Calculated properties

Crystal	Case	Theory	Remark	Result
near-interface O_C in SiO₂/4H-SiC (polar faces)	SiO₂/4H-SiC(0001̄) (C face) interface 2, site in the 4H-SiC 3.6 Å from the interface, 4 Si neighbours	HISS	one site in one model; the same calculation in HSE06 missed its lab check	effective U for charge state +1 -0.31 eV; effective U for charge state 0 2.32 eV
hydrogen interstitial (H_i) in the vicinity of the Si(001)–SiO₂ interface (structural model 2)	1.2 Å into the Si from interface 1, bonded to 2 Si at charge +1, bonded to 1 O at charge -1	r2SCAN	one site in one model; the H stays a proton, with its electrons on the stack's own atoms; the same calculation in HSE06 missed its lab check	effective U for charge state 0 0.34 eV
As-vacancy defect near the Al₂O₃–In₀.₅Ga₀.₅As(001) (cation-terminated) interface	7.9 Å deep in In₀.₅Ga₀.₅As, measured from interface 1 (upper cation-terminated (001) face of In₀.₅Ga₀.₅As against Al₂O₃), 2 Ga + 2 In neighbours	r2SCAN	one site in one model; the defect moves or rebonds away from this site; not converged with the cell's size; the same calculation in HSE06 missed its lab check	effective U for charge state -2 -0.07 eV
Si on Hf's site near the interface of monoclinic HfO2(001) on amorphous SiO2	3.9 Å into monoclinic HfO₂ from interface 1, site bonded to 7 O	HSE06	one site in one model; includes a wider rearrangement of the stack; involves a charge at which the stack's own anions bond to each other; this method missed its lab check	effective U for charge state +1 -0.31 eV
missing indium atom near the interface of In₀.₅Ga₀.₅As coherently grown on InP(001)	0.8 Å into InP from interface no. 1, site having 2 As and 2 P atoms as bonding partners	HISS	one site in one model; the defect moves or rebonds away from this site; a broken-symmetry spin state; the same calculation in HSE06 missed its lab check	effective U for charge state -1 -0.04 eV